We ran r²SCAN+rVV10 on MnCu2B4 in Immm and found that its DOS within ~0.2 eV of EF is 0.254 states/eV per atom, its spin polarization around the Fermi energy is 25.37 % and its maximum site-projected spin moment is 2.920 μ_B.
When tetragonal W in I4/mmm, #139 is calculated with PBEsol, the DOS within ~0.2 eV of EF is 0.729 states/eV per atom and the average electron speed at the Fermi level is 6.961 10⁵ m/s.
We ran PBEsol on BaSrRh2O6 in P3m1 (+2.4% biaxial strain in the (0001) plane) and found that its DOS within ~0.2 eV of EF is 0.587 states/eV per atom, its energy difference ΔE with respect to the unstrained lattice is 6.737 meV atom⁻¹ and its avg. in-plane stress (+ = tension) is 3.329 GPa.
We ran rev-vdW-DF2 on rhombohedral Ge3Si3C4 in R3m, #160 (at 2 GPa) and found that its DOS within ~0.2 eV of EF is 0.215 states/eV per atom.
When hexagonal Tl3Bi in P63/mmc, #194 is calculated with PBEsol, the DOS within ~0.2 eV of EF is 0.456 states/eV per atom.
When θ-Al2Cu (-2.25% strain applied along the [100] axis) is calculated with HSE06 (remark: doubtful: the k-mesh, or the interpolation on it, may be too coarse), the DOS within ~0.2 eV of EF is 0.295 states/eV per atom.
When orthorhombic Pb2P2O5 in Immm, #71 is calculated with PBEsol, the DOS within ~0.2 eV of EF is 0.098 states/eV per atom.
When orthorhombic Cu2Cd2SSe3 in Cmmm, #65 is calculated with PBEsol, the DOS within ~0.2 eV of EF is 0.488 states/eV per atom.
We ran LDA on RhRu4Ni3 in P2/m and found that its DOS within ~0.2 eV of EF is 1.291 states/eV per atom.
We ran HSE06 on tetragonal In5Sn3 in P4/mmm, #123 (remark: doubtful: it relaxed to a cell whose proportions differ from the given one's by over 8%) and found that its DOS within ~0.2 eV of EF is 0.365 states/eV per atom, its C11 is 37.43 GPa, its C12 is 42.97 GPa, its C13 is 52.23 GPa, its C33 is 24.24 GPa and its C44 is 6.04 GPa.
When VAg3 in Pm-3m is calculated with WC, the DOS within ~0.2 eV of EF is 0.710 states/eV per atom, the average electron speed at the Fermi level is 3.568 10⁵ m/s, the spin polarization around the Fermi energy is 34.26 % and the maximum site-projected spin moment is 2.745 μ_B.
We ran r2SCAN on rhombohedral V4IrNi3 in R-3m, #166 (at 3 GPa) (remark: doubtful) and found that its DOS within ~0.2 eV of EF is 0.822 states/eV per atom, its spin polarization around the Fermi energy is -23.96 % and its maximum site-projected spin moment is 1.342 μ_B.
When trigonal MgLaNi2As2 in P-3m1, #164 is calculated with r2SCAN, the DOS within ~0.2 eV of EF is 0.490 states/eV per atom.
When cubic FeAu7 in Fm-3m, #225 is calculated with PBEsol, the DOS within ~0.2 eV of EF is 1.002 states/eV per atom, the spin polarization around the Fermi energy is -67.92 % and the maximum site-projected spin moment is 2.993 μ_B.
We ran HSE06 on monoclinic Ta3Zr2Fe2 in C2/m, #12 (biaxially strained by -2.4% in the (001) plane) and found that its DOS within ~0.2 eV of EF is 0.511 states/eV per atom, its energy difference ΔE with respect to the unstrained lattice is 17.24 meV atom⁻¹ and its avg. in-plane stress (+ = tension) is -6.912 GPa.
We ran optB88-vdW on cubic Pt in Im-3m, #229 and found that its DOS within ~0.2 eV of EF is 1.023 states/eV per atom and its average electron speed at the Fermi level is 6.480 10⁵ m/s.